DFT results

Compound	System	Functional	Remark	Result
amorphous In-Zn-O with In:Zn = 2:1	In atom (bonded to 6 O at 2.12 to 2.25 Å), pristine, quenched model 8	LAK on r²SCAN geometries	such values missed their lab check, which had only other elements; a learned potential made the glass	quadrupole coupling C_Q of ¹¹⁵In 118 MHz
amorphous In-Zn-O with In:Zn = 5:1	In atom (bonded to 6 O; 3.67 Å from the defect) at an O vacancy (charge 0; the missing O was bonded to 1 In and 2 Zn; nearest metals Zn at 1.6 Å, Zn at 1.6 Å, In at 1.8 Å, In at 3.1 Å and In at 3.6 Å)	LAK on r²SCAN geometries	such values missed their lab check, which had only other elements; a learned potential made the glass	quadrupole coupling C_Q of ¹¹⁵In -313 MHz
amorphous In-Ga-O with In:Ga = 3:1	In atom (bonded to 5 O; 2.88 Å from the defect) at interstitial H (charge -1; as H on metal; nearest metals In at 1.7 Å, In at 2.1 Å, In at 2.9 Å, Ga at 3.0 Å and In at 3.6 Å)	r2SCAN	such values missed their lab check, which had only other elements; a learned potential made the glass; usually not the lowest form at this charge; includes a lasting rearrangement of the glass	quadrupole coupling C_Q of ¹¹⁵In 296 MHz; field-gradient asymmetry η 0.87
amorphous mixed oxide of indium, gallium and zinc in the atomic proportions 3:2:1	In atom (bonded to 6 O at 2.07 to 2.48 Å), pristine, quenched model 5	LAK on r²SCAN geometries	such values missed their lab check, which had only other elements; a learned potential made the glass	quadrupole coupling C_Q of ¹¹⁵In 280 MHz